DFT results

- BaInSb (space group Pnma, no. 62): r2SCAN+rVV10 bulk modulus 32 GPa